Within HSE06, CdZn4Te5 in P3m1 is found to have a calculated E_gap of 1.86 eV. Within PBEsol, the (110) face of ZnZr8N4 (zinc zirconium nitride) in I4/m is found to have a surface energy per unit area of 1.92 J/m². S_{I} in Cl5 Cs2 I1 Sn2 in Amm2 was studied in a hydrogen-like model (on r²SCAN+rVV10's band mass) (remark: a hydrogen-like estimate), where its acceptor level above the VBM equals 0.00 eV and its deepest defect energy level (above the VBM or below the CBM, whichever is closer) equals 0.00 eV. Ge1 O8 Zr3 in I-42m was studied in HSE06, where its magnetic moment per atom equals 0.00 μB/atom.